formula & space group & case & theory & Ga Bader charge q (ground state) [e] \\
\hline
wurtzite AlN & P63mc & Ga on Al's site next to Hf on Al's site, charge +1, atom: Ga with 4 N at 1.93 to 1.97 Å, part of the defect & r²SCAN & 1.60 \\